{"compound": "Co5PtNi2", "space_group": "I4/mmm", "method": "hybrid DFT (HSE06)", "remark": "doubtful: the run may have ended in a false, metastable or unconverged electronic or spin state", "DOS near E_F (about ±0.2 eV) [states/eV per atom]": 0.458, "spin polarisation in the vicinity of the Fermi level [%]": -52.42, "largest atomic spin magnetic moment [μ_B]": 2.245}
{"compound": "ZrVW", "space_group": "Imma", "system": "uniaxial strain ∥ [001]: -1.2%", "method": "rev-vdW-DF2", "DOS near E_F (about ±0.2 eV) [states/eV per atom]": 1.155}
{"compound": "SnGe2C", "space_group": "P3m1", "method": "r2SCAN+rVV10", "DOS near E_F (about ±0.2 eV) [states/eV per atom]": 0.302}
{"compound": "CrHfCN", "space_group": "R3m", "method": "rSCAN", "remark": "not the ground state", "DOS near E_F (about ±0.2 eV) [states/eV per atom]": 0.280, "average Fermi velocity [10⁵ m/s]": 4.019, "spin polarisation in the vicinity of the Fermi level [%]": 57.73, "largest atomic spin magnetic moment [μ_B]": 2.656}